DFT results

r2SCAN meta-GGA run on amorphous In-Ga oxide (In:Ga = 1:1), O atom (bonded to 1 In and 2 Ga; 3.43 Å from the defect) at an O vacancy (charge 0; the missing O was bonded to 1 In and 2 Ga; nearest metals Ga at 1.5 Å, Ga at 1.7 Å, In at 2.3 Å, In at 3.5 Å and In at 3.6 Å) (remark: not checked against measurements; a learned potential made the glass; with the core hole its sign may differ) finished: initial-state O 1s core-level binding energy shift relative to the O average in the defect-free film = -0.62 eV, initial-state chemical shift of the O 1s XPS binding energy from the same atom's defect-free value = -0.19 eV
r2SCAN meta-GGA run on non-crystalline Ga-Zn oxide of metal composition Ga:Zn = 1:2, O atom (bonded to 2 Ga and 1 Zn; 2.84 Å from the defect) at an O vacancy holding one H (charge +1; as H on metal; the missing O was bonded to 2 Ga and 1 Zn; nearest metals Ga at 2.1 Å, Zn at 2.3 Å, Ga at 2.4 Å, Ga at 3.0 Å and Zn at 3.2 Å) (remark: not checked against measurements; a learned potential made the glass; includes a lasting rearrangement of the glass; without the cell's charged background, about 0.2 eV higher per unit of positive charge; with the core hole its sign may differ) finished: initial-state O 1s core-level binding energy shift relative to the O average in the defect-free film = 0.05 eV, initial-state chemical shift of the O 1s XPS binding energy from the same atom's defect-free value = -0.22 eV
r2SCAN meta-GGA run on amorphous mixed oxide of indium, gallium and zinc in the atomic proportions 2:1:2, O atom (bonded to 2 In, 1 Ga and 1 Zn; 2.96 Å from the defect) at interstitial H (charge +1; as a hydroxyl; nearest metals In at 2.5 Å, In at 2.5 Å, In at 2.7 Å, Zn at 3.0 Å and In at 3.3 Å) (remark: not checked against measurements; a learned potential made the glass; without the cell's charged background, about 0.2 eV higher per unit of positive charge; with the core hole its sign may differ) finished: initial-state O 1s core-level binding energy shift relative to the O average in the defect-free film = -0.08 eV, initial-state chemical shift of the O 1s XPS binding energy from the same atom's defect-free value = 0.11 eV
r2SCAN meta-GGA run on amorphous mixed oxide of indium, gallium and zinc in the atomic proportions 2:1:3, O atom (bonded to 3 In and 1 Zn; 4.00 Å from the defect) at an O vacancy with one H 2.2 Å away (charge -1; as H on metal; the missing O was bonded to 1 Ga and 2 Zn; the metals nearest to the vacant site are In at 1.6 Å, In at 1.8 Å, Ga at 2.5 Å, Zn at 2.6 Å and Zn at 3.2 Å) (remark: not checked against measurements; a learned potential made the glass; the structure isn't a minimum in HSE06; metals trap two of the electrons, and in HSE06 such forms are almost never as stable as charge +1; includes a lasting rearrangement of the glass; without the cell's charged background, about 0.2 eV higher per unit of positive charge; with the core hole its sign may differ) finished: initial-state O 1s core-level binding energy shift relative to the O average in the defect-free film = -0.16 eV, initial-state chemical shift of the O 1s XPS binding energy from the same atom's defect-free value = 0.06 eV
r2SCAN meta-GGA run on non-crystalline In-Ga oxide of metal composition In:Ga = 2:1, O atom (bonded to 2 In and 1 Ga; to 2 In and 2 Ga without the defect; 3.00 Å from the defect) at two interstitial H from a split H2 (charge 0; as one H on metal and a hydroxyl; the metals nearest to either H are In at 1.8 Å, Ga at 2.6 Å, In at 2.7 Å, In at 2.7 Å and In at 2.8 Å) (remark: not checked against measurements; a learned potential made the glass; with the core hole its sign may differ) finished: initial-state O 1s core-level binding energy shift relative to the O average in the defect-free film = 0.22 eV, initial-state chemical shift of the O 1s XPS binding energy from the same atom's defect-free value = 0.00 eV
r2SCAN meta-GGA run on amorphous mixed oxide of indium, gallium and zinc in the atomic proportions 3:2:1, O atom (bonded to 1 In, 1 Ga and 2 Zn; 2.22 Å from the defect) at an O vacancy (charge +2; the missing O was bonded to 1 In and 2 Ga; nearest metals Ga at 1.9 Å, Ga at 2.1 Å, In at 2.1 Å, In at 3.3 Å and Ga at 3.5 Å) (remark: not checked against measurements; a learned potential made the glass; includes a lasting rearrangement of the glass; without the cell's charged background, about 0.2 eV higher per unit of positive charge; with the core hole its sign may differ) finished: initial-state O 1s core-level binding energy shift relative to the O average in the defect-free film = 0.04 eV, initial-state chemical shift of the O 1s XPS binding energy from the same atom's defect-free value = 0.72 eV
r2SCAN meta-GGA run on amorphous mixed oxide of indium, gallium and zinc in the atomic proportions 1:4:1, O atom (bonded to 2 Ga and 2 Zn; 3.78 Å from the defect) at interstitial H (charge +1; as a hydroxyl; nearest metals Ga at 2.3 Å, Zn at 2.4 Å, Zn at 2.4 Å, Ga at 2.7 Å and Ga at 3.0 Å) (remark: not checked against measurements; a learned potential made the glass; without the cell's charged background, about 0.2 eV higher per unit of positive charge; with the core hole its sign may differ) finished: initial-state O 1s core-level binding energy shift relative to the O average in the defect-free film = 0.37 eV, initial-state chemical shift of the O 1s XPS binding energy from the same atom's defect-free value = 0.30 eV
r2SCAN meta-GGA run on non-crystalline In-Zn oxide of metal composition In:Zn = 5:1, O atom (bonded to 3 In and 1 Zn; 2.59 Å from the defect) at an O vacancy (charge 0; the missing O was bonded to 2 In and 1 Zn; nearest metals Zn at 1.7 Å, In at 2.1 Å, In at 2.5 Å, Zn at 2.7 Å and In at 3.0 Å) (remark: not checked against measurements; a learned potential made the glass; it may ionize in a larger cell; with the core hole its sign may differ) finished: initial-state O 1s core-level binding energy shift relative to the O average in the defect-free film = 0.59 eV, initial-state chemical shift of the O 1s XPS binding energy from the same atom's defect-free value = 0.36 eV
r2SCAN meta-GGA run on a-Ga2O3, O atom (neighbours Ga at 1.83 Å (which has 4 O), Ga at 2.01 Å (5 O), Ga at 2.10 Å (5 O); 2.22 Å from the defect) at an O vacancy (charge +2; the missing O was bonded to 3 Ga; nearest metals Ga at 1.8 Å, Ga at 2.5 Å, Ga at 2.5 Å, Ga at 2.5 Å and Ga at 3.1 Å) (remark: not checked against measurements; a learned potential made the glass; includes a lasting rearrangement of the glass; without the cell's charged background, about 0.2 eV higher per unit of positive charge; with the core hole its sign may differ) finished: initial-state O 1s core-level binding energy shift relative to the O average in the defect-free film = 0.33 eV, initial-state chemical shift of the O 1s XPS binding energy from the same atom's defect-free value = 0.88 eV
r2SCAN meta-GGA run on amorphous mixed oxide of indium, gallium and zinc in the atomic proportions 5:1:6, O atom (bonded to 3 In; 2.82 Å from the defect) at an O vacancy holding one H (charge -1; as H on metal; the missing O was bonded to 2 In and 2 Zn; nearest metals Zn at 1.8 Å, In at 1.9 Å, In at 1.9 Å, Zn at 2.5 Å and Zn at 3.1 Å) (remark: not checked against measurements; a learned potential made the glass; the structure isn't a minimum in HSE06; metals trap two of the electrons, and in HSE06 such forms are almost never as stable as charge +1; without the cell's charged background, about 0.2 eV higher per unit of positive charge; with the core hole its sign may differ) finished: initial-state O 1s core-level binding energy shift relative to the O average in the defect-free film = -0.34 eV, initial-state chemical shift of the O 1s XPS binding energy from the same atom's defect-free value = -0.11 eV
r2SCAN meta-GGA run on amorphous In-Ga oxide (In:Ga = 1:5), O atom (bonded to 1 In and 2 Ga; 3.60 Å from the defect) at an O vacancy (charge +2; the missing O was bonded to 3 Ga; nearest metals Ga at 1.8 Å, Ga at 2.0 Å, Ga at 2.3 Å, Ga at 2.5 Å and Ga at 3.2 Å) (remark: not checked against measurements; a learned potential made the glass; includes a lasting rearrangement of the glass; without the cell's charged background, about 0.2 eV higher per unit of positive charge; with the core hole its sign may differ) finished: initial-state O 1s core-level binding energy shift relative to the O average in the defect-free film = 0.49 eV, initial-state chemical shift of the O 1s XPS binding energy from the same atom's defect-free value = 0.46 eV
r2SCAN meta-GGA run on amorphous mixed oxide of indium, gallium and zinc in the atomic proportions 3:1:1, O atom (bonded to 2 In and 1 Ga; 1.59 Å from the defect) at interstitial H (charge -1; as a hydroxyl; nearest metals Ga at 2.4 Å, Zn at 2.5 Å, In at 2.6 Å, In at 2.8 Å and In at 2.9 Å) (remark: not checked against measurements; a learned potential made the glass; it may ionize in a larger cell; metals trap two of the electrons, and in HSE06 such forms are almost never as stable as charge +1; includes a lasting rearrangement of the glass; without the cell's charged background, about 0.2 eV higher per unit of positive charge; with the core hole its sign may differ) finished: initial-state O 1s core-level binding energy shift relative to the O average in the defect-free film = 0.44 eV, initial-state chemical shift of the O 1s XPS binding energy from the same atom's defect-free value = 0.36 eV
r2SCAN meta-GGA run on low-density amorphous structure of InGaZnO4 at 5.53 grams per cubic centimetre, O atom (bonded to 2 In and 1 Zn; 3.16 Å from the defect) at an O vacancy holding two H (charge 0; as two H on metals; the missing O was bonded to 3 In and 1 Ga; nearest metals Ga at 1.9 Å, In at 2.3 Å, In at 2.4 Å, In at 2.8 Å and Zn at 3.3 Å) (remark: not checked against measurements; a learned potential made the glass; includes a lasting rearrangement of the glass; with the core hole its sign may differ) finished: initial-state O 1s core-level binding energy shift relative to the O average in the defect-free film = -0.17 eV, initial-state chemical shift of the O 1s XPS binding energy from the same atom's defect-free value = -0.17 eV
r2SCAN meta-GGA run on non-crystalline In-Zn oxide of metal composition In:Zn = 1:5, O atom (bonded to 2 In and 2 Zn; 3.40 Å from the defect) at an O vacancy holding one H (charge -1; as H on metal; the missing O was bonded to 1 In and 3 Zn; nearest metals Zn at 1.6 Å, Zn at 1.9 Å, In at 2.1 Å, Zn at 2.5 Å and Zn at 3.1 Å) (remark: not checked against measurements; a learned potential made the glass; it may ionize in a larger cell; metals trap two of the electrons, and in HSE06 such forms are almost never as stable as charge +1; without the cell's charged background, about 0.2 eV higher per unit of positive charge; with the core hole its sign may differ) finished: initial-state O 1s core-level binding energy shift relative to the O average in the defect-free film = 0.25 eV, initial-state chemical shift of the O 1s XPS binding energy from the same atom's defect-free value = -0.07 eV
r2SCAN meta-GGA run on non-crystalline In-Zn oxide of metal composition In:Zn = 2:1, O atom (bonded to 4 In; 3.91 Å from the defect) at interstitial H (charge +1; as a hydroxyl; nearest metals In at 2.6 Å, In at 2.7 Å, In at 2.8 Å, In at 2.9 Å and In at 3.0 Å) (remark: not checked against measurements; a learned potential made the glass; without the cell's charged background, about 0.2 eV higher per unit of positive charge; with the core hole its sign may differ) finished: initial-state O 1s core-level binding energy shift relative to the O average in the defect-free film = 0.39 eV, initial-state chemical shift of the O 1s XPS binding energy from the same atom's defect-free value = -0.06 eV
r2SCAN meta-GGA run on non-crystalline In-Zn oxide of metal composition In:Zn = 1:2, O atom (bonded to 2 In and 2 Zn; 3.46 Å from the defect) at an O vacancy (charge +2; the missing O was bonded to 2 In and 2 Zn; nearest metals Zn at 1.7 Å, In at 2.2 Å, In at 2.3 Å, Zn at 2.9 Å and Zn at 3.2 Å) (remark: not checked against measurements; a learned potential made the glass; without the cell's charged background, about 0.2 eV higher per unit of positive charge; with the core hole its sign may differ) finished: initial-state O 1s core-level binding energy shift relative to the O average in the defect-free film = 0.45 eV, initial-state chemical shift of the O 1s XPS binding energy from the same atom's defect-free value = -0.14 eV